First-principles data

## alpha-GaN, interstitial iridium (Ir_{i}), charge 0, spin 1/2, about Cs symmetry, nucleus: N with 3 Ga at 1.88 to 2.02 Å and 1 Ir at 1.99 Å, 1.99 Å from the atom with the most spin, mean of 2 alike
DD-PBE0 on HSE06 geometries results
isotropic hyperfine parameter A_iso of ¹⁴N: 7.11 MHz
dipolar hyperfine coupling T of ¹⁴N (A∥ = A_iso + 2T): 9.89 MHz
¹⁴N quadrupole coupling constant e²qQ/h: -1.11 MHz
net spin within the atom's Voronoi cell: 0.190 electrons

## beta-Si3N4, rhodium atom occupying a silicon lattice site (RhSi), charge -1, spin 1, about C1 symmetry, nucleus: N with 2 Si at 1.65 to 1.66 Å and 1 Rh at 2.05 Å, 2.05 Å from the atom with the most spin
PBEsol on HSE06 geometries results
isotropic hyperfine parameter A_iso of ¹⁴N: 12.2 MHz
dipolar hyperfine coupling T of ¹⁴N (A∥ = A_iso + 2T): 3.36 MHz
¹⁴N quadrupole coupling constant e²qQ/h: -1.58 MHz
net spin within the atom's Voronoi cell: 0.183 electrons